{"formula": "Pb₁₅Tm₈ZnSb₈O₄₈", "sg": "No. 1", "xc": "r2SCANh", "density [g/cm³]": 9.35}
{"formula": "ScAl3", "sg": "P63/mmc", "xc": "r²SCAN", "density [g/cm³]": 3.04, "energy above competing phases [meV/atom]": 51, "cohesive energy [eV/atom]": 4.13, "states at Fermi level [per eV per atom]": 0.42, "measured": "ScAl3 (Pm-3m): density 3.032 g/cm³ (X-ray density)"}
{"formula": "CaLaAlO₄", "sg": "No. 19", "xc": "r²SCAN", "density [g/cm³]": 4.34, "energy above competing phases [meV/atom]": 85, "cohesive energy [eV/atom]": 6.41}
{"formula": "Mn₃Ga₂O₈", "sg": "No. 12", "xc": "r²SCAN", "density [g/cm³]": 5.11, "energy above competing phases [meV/atom]": 20, "cohesive energy [eV/atom]": 4.98}